Calculated properties

* F-43m GaSb(110) on C2/m As2Te3(201): r2SCAN+rVV10 work of separation 0.276 J/m², shortest distance across 2.84 Å, interface dipole 0.219 eV
* tetragonal BaMoO4(112)/cubic FeS2(100) stack, coincidence cell 2: r2SCAN+rVV10 work of separation 0.781 J/m², shortest distance across 1.96 Å, interface dipole -0.602 eV
* hexagonal MoTe2(0001)/cubic CdTe(110) stack, coincidence cell 3: r2SCAN+rVV10 work of separation 0.200 J/m², shortest distance across 3.63 Å, interface dipole -0.00437 eV
* P63/mmc MoSe2(0001) on F-43m AlP(110): r2SCAN+rVV10 work of separation 0.256 J/m², shortest distance across 3.35 Å, interface dipole -0.0368 eV
* monoclinic CuAl(11-2)/cubic RbI(100) stack: r2SCAN+rVV10 (remark: this method failed a lab check: work of separation) work of separation 0.417 J/m²
* orthorhombic AuSn4(010)/B2 NdHg(111) stack: r2SCAN+rVV10 work of separation 2.04 J/m², shortest distance across 2.91 Å, contact potential 1.59 eV
* tetragonal SrS2(100)/cubic SnTe(100) stack, coincidence cell 2: r2SCAN+rVV10 work of separation 0.564 J/m², shortest distance across 2.72 Å, interface dipole -0.366 eV
* half-Heusler LiAlSi(110)/cubic ZnSe(110) stack: r2SCAN+rVV10 work of separation 1.55 J/m², shortest distance across 2.40 Å, interface dipole -0.453 eV
* hexagonal ZrB2(10-11)/trigonal La2O3(01-11) stack: r2SCAN+rVV10 (remark: this method failed a lab check: work of separation) work of separation 1.42 J/m²
* tetragonal Nb5Te4(110)/hexagonal Ru(10-10) stack: r2SCAN+rVV10 work of separation 2.59 J/m², shortest distance across 2.47 Å, contact potential -0.890 eV
* cubic VN(100)/monoclinic Sr2Ru3O10(110) stack: r2SCAN+rVV10 work of separation 3.45 J/m², shortest distance across 1.67 Å, contact potential -1.73 eV
* tetragonal Pt3Ge(112)/fcc Cu(110) stack, coincidence cell 2: r2SCAN+rVV10 work of separation 3.57 J/m², shortest distance across 2.36 Å, contact potential 0.616 eV
* Pm-3m MgPd(100) on P4/nmm BiOBr(001): r2SCAN+rVV10 (remark: this method failed a lab check: work of separation) work of separation 0.690 J/m²
* orthorhombic Si2N2O(110)/rhombohedral CdCN2(01-12) stack: r2SCAN+rVV10 work of separation 1.60 J/m², shortest distance across 1.78 Å, interface dipole 1.54 eV
* tetragonal SnO2(100)/antifluorite Na2O(111) stack: r2SCAN+rVV10 work of separation 0.723 J/m², shortest distance across 2.23 Å, interface dipole 2.92 eV
* tetragonal Sn(101)/cubic MgPd(110) stack: r2SCAN+rVV10 work of separation 1.76 J/m², shortest distance across 2.59 Å, contact potential -0.0461 eV